Computed values

r2SCAN+rVV10 predicts that AlCdSbTe (R3m, #160) (temp. 300 K) has a cubic anharmonic force as a percentage of the harmonic force at classical thermal displacements of 20, a percent 4-phonon contribution to τ⁻¹ of heat-carrying phonons of 21 and a Wigner coherence term as a percentage of total κ_L of 0.00.